DFT results

formula, case, functional, remark, result
bare TiN(100), "ordered monolayer of the amine C8H19N (R-NH2 → RNH2*, R = octyl)", r2SCAN+rVV10 on rev-vdW-DF2 geometries, this kind of calculation missed its lab check, "surface density that minimises the energy per adsorbed molecule (3.2, 3.74 and 4.48 compared) 3.20 molecules/nm²"
unmodified molybdenum (110), "ordered monolayer of the phosphonic acid C2H7O3P (R-PO(OH)2 → RPO3H* + ½ H2, R = ethyl)", optB88-vdW on rev-vdW-DF2 geometries, this kind of calculation missed its lab check, "surface density that minimises the energy per adsorbed molecule (3.58, 4.09 and 4.77 compared) 4.77 molecules/nm²"